[r²SCAN+rVV10] adsorbate-free Si(001)-(2×1), reaction Si3H8(g) → SiH(SiH3)2* + H* (dissociative adsorption) at neighbouring atoms of two dimers in one row (bare Si and bare Si), 2.36 nm² simulation cell (remark: a state with two lone dangling bonds may have a lower, spin-polarized form): zero-point energy correction to the reaction energy from the separated reactants to the product = 0.03 eV
[r²SCAN+rVV10] hydrogen-covered silicon (001)-2×1 surface with a single subsurface germanium atom immediately under the reacting site, reaction SiH2(g) + H* → SiH3* (insertion in a surface bond) at a surface Si atom, 2.36 nm² simulation cell (remark: a structure isn't fully relaxed): zero-point energy correction to the reaction energy from the separated reactants to the product = 0.15 eV